Calculations on an O atom (bonded to 1 In and 2 Ga; 2.73 Å from the defect) at interstitial H (charge -1; as H on metal; nearest metals Zn at 1.6 Å, Ga at 1.8 Å, Ga at 2.7 Å, In at 3.1 Å and Ga at 3.3 Å) in InGaZnO₄ in the amorphous phase with r2SCAN (remark: such values missed their lab check; a learned potential made the glass; usually not the lowest form at this charge) yield an oxygen-17 quadrupolar coupling C_Q of 4.87 MHz and an asymmetry parameter η of the electric field gradient tensor of 0.61.